Within r2SCAN, Zr6Rh7Al16 [Fm-3m] is found to have an incompressibility of 155 GPa.

tetragonal In4Ba9H [I4/m] was studied in r2SCAN, where its ΔH_f equals -0.45 eV per atom.